We ran DFT (PBEsol) on orthorhombic GaInPSb (space group Pmm2) (-2.4% biaxial strain in the (100) plane) and found that its lattice constant a is 4.262 Å, its lattice constant b is 4.151 Å, its lattice constant c is 5.886 Å, its density is 5.378 g/cm³, its mean distance to the nearest neighbour is 2.497 Å and its shortest distance from Sb to its first shell of neighbours is 2.579 Å.